DFT results

Task: estimate the r²SCAN+rVV10 result for a single Ti adatom on bare NiSi(010), in the setting Pnma, whose b is the shortest axis (remark: the adatom is metastable, as it's lower once it enters or rearranges the surface; probably depends on the cell's size; the thin slab distorts; the surface is metastable, as it has a lower form).
Answer: d(ad–Ni), shortest, most stable site 2.42 angstrom, vertical distance above the outermost atom of the clean surface, at the minimum-energy site 0.92 angstrom, net atomic charge from Bader analysis at the most stable site 1.28 e and magnitude of the adatom's Hirshfeld magnetic moment (spin only) at the lowest-energy site 0.69 μB